MS-PBEl predicts that the Au-Zn compound AuZn2 (Immm) has a ΔHf of -0.2 eV atom⁻¹.
DFT (LDA) predicts that Cd2In3MnS8 (R-3m) (remark: doubtful) has a ΔHf of -0.6 eV atom⁻¹.
DFT-r2SCAN predicts that YCuGa (C2/m) has a ΔHf of -0.6 eV atom⁻¹.
PET-MAD-S 1.6 (machine-learned potential) gives CaCu2SiSe3Te (Amm2) (ordered Cm structure with 41% unlike-atom pairs) a ΔHf of -0.7 eV atom⁻¹.
PET-OMat-S (machine-learned potential) predicts that the Pt-Cu-Al compound Pt2CuAl4 (I4/mmm) has a ΔHf of -0.4 eV atom⁻¹.
DFT-PBEsol gives BaIrPbO6 (barium iridium lead oxide) (P312) (remark: doubtful) a ΔHf of -1.3 eV atom⁻¹.
DFT-r2SCAN predicts that the Zr-Mn compound Zr7Mn2 (C2/m) has a ΔHf of 0.1 eV atom⁻¹.
MACE-MPA-0 (machine-learned potential) gives the V-Cu-Ga compound V2CuGa (Ama2) a ΔHf of 0.0 eV atom⁻¹.
rev-vdW-DF2 predicts that TiSn2S4Se2 (C2/m) has a ΔHf of -0.7 eV atom⁻¹.
DFT-r2SCAN gives Sc6Te2S (C2/m) (remark: doubtful: it includes the strain energy of another functional's geometry) a ΔHf of -1.1 eV atom⁻¹.
DFT-PBEsol predicts that the Ag-Mg-Tl compound Ag4Mg5Tl (P4/mmm) has a ΔHf of -0.2 eV atom⁻¹.
PET-OMat-S (machine-learned potential) predicts that VHfCN (R3m) has a ΔHf of -1.0 eV atom⁻¹.
DFT-HSE06 predicts that Cu2PbSnSeTe3 (Ama2) (remark: doubtful: it includes the strain energy of another functional's geometry) has a ΔHf of -0.3 eV atom⁻¹.
r2SCAN+rVV10 predicts that InBi4Se7 (P-3m1) has a ΔHf of -0.4 eV atom⁻¹.
DFT-r2SCAN predicts that CuGa2SbS2 (I-4m2) has a ΔHf of -0.4 eV atom⁻¹.
PET-OMat-S (machine-learned potential) gives the Fe-Rh-Cu compound Fe2Rh5Cu (I4/mmm) a ΔHf of 0.0 eV atom⁻¹.
MACE-MPA-0 (machine-learned potential) predicts that the Co-Rh-Pd compound CoRh2Pd2 (I4/mmm) has a ΔHf of 0.0 eV atom⁻¹.
DFT-PBEsol gives the Pt-Pd-Mn compound Pt2PdMn3 (P3m1) (ferromagnetic configuration) a ΔHf of 0.1 eV atom⁻¹.
DFT-r2SCAN gives rock-salt yttrium monosulfide a ΔHf of -2.3 eV atom⁻¹.
RPA@r2SCAN predicts that the Ti-Sn compound Ti3Sn (Pm-3m) has a ΔHf of -0.3 eV atom⁻¹.
optB88-vdW gives PdAg5 (Cmmm) (remark: doubtful: it includes the strain energy of another functional's geometry) a ΔHf of 0.0 eV atom⁻¹.
PET-OMat-S (machine-learned potential) gives Ti2Ni3 (Cmcm) a ΔHf of -0.4 eV atom⁻¹.
DFT-PBEsol predicts that Hf3Fe (P4/mmm) has a ΔHf of -0.1 eV atom⁻¹.
DFT-r2SCAN predicts that TaTiIr6 (P-6m2) has a ΔHf of -0.7 eV atom⁻¹.